Computed values

When the O–O complex (O$_{\mathrm{i}}$–O$_{\mathrm{i}}$) in monoclinic ZrO$_2$ (charge -2, atom: Zr with 9 O at 2.08 to 2.74 Å, 2.1 Å from the defect) is calculated with HSE06 ΔSCF on r2SCAN geometries (remark: such values missed their lab check, which had only other elements), the ΔBE(Zr 3d) vs. defect-free bulk is -0.60 eV.